Simulation summary

Calculations on isolated Pt(ads) on biaxially strained Mo(110) (ε = −3%, compressive) with r2SCAN+rVV10 yield a shortest distance to an Mo atom at the most stable adsorption site of 2.51 Å, an adsorption height at the most stable site, measured from the clean surface's topmost atom of 1.95 Å, a Bader charge q in the most favorable site of -0.77 e and an adatom local spin magnetic moment, magnitude, by Hirshfeld analysis at the energetically most favourable site of 0.00 μ_B.